At the r2SCAN+rVV10 with HSE06 band edges level, Mg on In's site in CuAu-ordered InAlAs2 [P-4m2] shows a transition level ε(0/−1) measured from the VBM of 0.04 eV and a transition level ε(0/−1) measured down from the CBM of 1.49 eV.
At the HSE level, a (101)-oriented surface of Cu₂YO₄ [I4₁/a, no. 88] (O termination above O and 3 Cu, from the bulk band edges) shows an electron affinity χ of 6.77 eV.
According to HSE, a Ge substitutional on Al complexed with a Ga substitutional on Al in AlN has a metastable transition level ε(+1/0) measured from the VBM of 5.22 eV, a metastable transition level ε(+1/0) measured down from the CBM of 0.38 eV, a metastable transition level ε(0/−1) measured from the VBM of 4.32 eV and a metastable transition level ε(0/−1) measured down from the CBM of 1.28 eV.
At the HSE level, a F substitutional on O in Sn₃TiO₈ [Immm, no. 71] (8m site at (0.24, 0, 0.19)) (remark: further charges may be stable) shows a ZPL (h⁺ capture at q = 0) of 3.14 eV, a reorganization energy for hole capture by the q = 0 defect of 1.01 eV, a mean phonon energy ħω for hole capture at q = 0 of 77 meV, a Huang–Rhys factor (lower bound) for hole capture in the 0 charge state of 13.0, a classical barrier ΔE_b for non-radiative hole capture in the 0 charge state of 1.14 eV and an emission peak energy for radiative hole capture in charge state 0 of 2.14 eV.